Simulation summary

crystal & case & theory & remark & result \\
\hline
alpha-Al2O3 & Sb_Al center, charge -3, spin 1/2, about C1 symmetry, nucleus: O with 3 Al at 1.77 to 1.92 Å and 1 Sb at 2.12 Å, 2.12 Å from the atom with the most spin & HSE06 & this charge is never the stable one & ¹⁷O A-tensor eigenvalue of smallest magnitude -15.2 MHz; ¹⁷O principal hyperfine coupling constant (middle by magnitude) -16.3 MHz; oxygen-17 hyperfine interaction tensor eigenvalue farthest from zero -35.9 MHz; A_iso^core(¹⁷O) 4.37 MHz \\
a free-standing (101) film of 8 cation layers cut from polar orthorhombic (Pca21) Hf0.5Zr0.5O2 & polar axis c, Hf and Zr in alternate planes, with 1 × (O replaced by N on the positive face and O replaced by F on the negative face) per 37 Å² cell & PBEsol on r2SCAN+rVV10 geometries & not checked against measurements & surface energy σ (mean of both faces, relative to the crystal and free HF and NH3 and H2O at 0 K) 1.76 J/m²; energy relative to the bulk monoclinic (P21/c) phase and free HF and NH3 and H2O at 0 K 561.8 meV per cation; E(parent bulk) − E(monoclinic P21/c bulk) 55.2 meV per cation; energy change from the bare film (per pair of charges put on the faces, taking up HF and NH3 and giving off H2O, negative if favorable) -0.309 eV; difference in vacuum energy level, positively poled face minus negatively poled face -0.62 eV \\
Zn/Ti co-substituted wurtzite GaN with cation-site fractions of 16.7% Zn and 16.7% Ti & (0001) layer biaxially strained by 0%, one quasi-random Ga32Zn8Ti8N48 structure, one polar domain & r2SCAN & not checked against measurements & elastic stiffness C11 312 GPa; elastic stiffness C12 134 GPa; elastic stiffness C13 110 GPa; elastic stiffness C33 318 GPa; elastic stiffness C44 80 GPa \\
second intermediate in the aqueous cleavage of the Si-O bond of SiF3-OSiH3 (a cluster model of SiO2) by acid hydrolysis with H3O⁺ & 3 further explicit waters, etchant at 1 mol/L, associative path; at this point: adduct & B3LYP-D4/C-PCM & - & length of the Si–O bond to the leaving group 1.685 Å \\